Computed values

orthorhombic Ge₃Si₂ [Imm2] by HSE06 => calculated band gap E_g 0.90 eV [experiment: Si0.4Ge0.6 (alloy, amorphous): optical gap = 1.53 eV (film, hydrogenated (about 10 at.% H), E04 gap (absorption 10^4 cm-1), photothermal deflection spectroscopy)]
orthorhombic Al₄NP₂As [Pmm2], -0.5% strain applied along the [001] axis by PBEsol => calculated band gap E_g 0.80 eV
tetragonal Au₂CdSnS₄ [I4̄2m] by TPSS => calculated band gap E_g 0.00 eV
orthorhombic CuInSn [Ima2] by r2SCAN+rVV10 => calculated band gap E_g 0.00 eV
monoclinic InGa₂P₂Bi [Cm] by HSE06 => calculated band gap E_g 0.30 eV
rhombohedral Sr₄P₂HBr [R3̄m] by HSE06 => calculated band gap E_g 2.28 eV
pseudowollastonite-type strontium metasilicate, +1.2% (001) biaxial strain by HSE06 => calculated band gap E_g 6.37 eV
GaAlPSb [P-4m2], at 6 GPa by MN15 => calculated band gap E_g 2.16 eV